{"formula": "monoclinic Ag2In2Se3Te", "sg": "C2", "xc": "the study of doping limits (r²SCAN, against HSE06's band edges)", "n-type doping limit below the CBM [eV]": -0.22, "p-type doping limit above the VBM [eV]": 0.10, "larger of the doping-limit offsets EC − E_lim(n) and E_lim(p) − EV [eV]": 0.10}
{"formula": "hexagonal Ni2Si", "case": "(10-12) slab, NSP calculation", "xc": "r²SCAN", "surface formation energy [J m⁻²]": 2.0}
{"formula": "cubic InNi4Zr", "sg": "F-43m", "case": "(111) slab, NSP calculation", "xc": "GGA-PBEsol", "surface formation energy [J m⁻²]": 1.9}
{"formula": "polar orthorhombic O2Zr", "xc": "an optimally tuned hybrid (PBE-based)", "tuned short-range Hartree–Fock exchange fraction [%]": 24.0, "position variance ⟨r²⟩ − ⟨r⟩² of the tuning Wannier function [Å²]": 1.11}
{"formula": "monoclinic Sn2Te5", "sg": "C2/m", "xc": "r²SCAN", "formation energy of the most stable exchange antisite pair [eV]": 0.77}
{"formula": "triclinic Mg4Mn5O18Te3", "sg": "P-1", "case": "(110) slab", "xc": "r²SCAN+U", "remark": "may be polar", "surface formation energy [J m⁻²]": 1.1}
{"formula": "1T-Te2Zr", "case": "(0001) slab", "xc": "RPBE", "adsorption energy of atomic hydrogen at the GGA-RPBE level [eV]": 0.94, "adsorption energy of atomic nitrogen at the GGA-RPBE level [eV]": 0.60, "difference in energy of adsorption (H minus N) at the GGA-RPBE level [eV]": 0.341}
{"formula": "rhombohedral AlRh3Y2", "sg": "R-3m", "case": "(20-25) slab", "xc": "r²SCAN+rVV10", "surface formation energy [J m⁻²]": 1.9}
{"formula": "Zr2WSi2", "sg": "P4/mbm", "case": "(001) surface, slab: large", "xc": "BEEF-vdW, on RPBE's structures", "H adsorption energy (BEEF-vdW) [eV]": -1.10}
{"formula": "triclinic AgCu15Ga16S16Te16", "sg": "P1", "xc": "r²SCANh", "atomic volume [Å^3/atom]": 23}
{"formula": "sinoite (N2OSi2)", "xc": "the study of doping limits (r²SCAN+rVV10, against HSE06's band edges)", "n-type doping limit below the CBM [eV]": 1.40, "p-type doping limit above the VBM [eV]": 1.44}
{"formula": "orthorhombic GePd4", "sg": "Cmmm", "xc": "r²SCAN", "atomic volume [Å^3/atom]": 16}